Simulation summary

1. Cd2ZnSeTe2 in No. 119: HSE06 hybrid DFT computed bandgap 1.48 eV
2. Cs3NaMoWO8 in P3m1: MGGAC computed bandgap 5.45 eV
3. Mg2Pb3S4Se in No. 160: N12-SX computed bandgap 1.85 eV
4. ZnPbAsSb in No. 9, using the ZnSnAsSb cell parameters: HSE06 hybrid DFT (remark: doubtful) computed bandgap 0.20 eV
5. ZnHfO3 in No. 38: PBE0+SOC computed bandgap 4.78 eV
6. Ge2Si3C3 in Pm: HSE06 hybrid DFT computed bandgap 0.00 eV
7. YInGe2O7 in No. 5, under biaxial strain of -1% in the (001) plane: HISS computed bandgap 5.88 eV
8. Sr2Ca4TeSe5 in C2: evGW0@r²SCAN computed bandgap 3.76 eV
9. zinc-blende HgSe in No. 216, (111)-plane biaxial strain: -3%, cell clamped out of plane: SCAN computed bandgap 0.00 eV [expt.: unstrained HgSe (F-43m): band gap 0.0 eV (zero-gap material)]
10. BeHg2Te3 in Cmc21: HSE06 hybrid DFT computed bandgap 1.19 eV
11. NaF in No. 194: PBE0 computed bandgap 8.42 eV [expt.: NaF (NaCl structure, Fm-3m): band gap 11.6 eV]
12. WAs2 in C2/m, +1% biaxial strain in the (001) plane: HSE06 hybrid DFT computed bandgap 0.00 eV
13. ZrTaSi in No. 189, using the ZrMoSi cell parameters: HSE12s computed bandgap 0.00 eV
14. ZrGeO4 in No. 65, under biaxial strain of -0.8% in the (010) plane: rSCAN computed bandgap 2.05 eV
15. LuSc3N2O3 in No. 8: r²SCAN+D3(BJ)-ATM computed bandgap 2.05 eV
16. V8MoWAl2 in I4/mmm: HISS computed bandgap 0.00 eV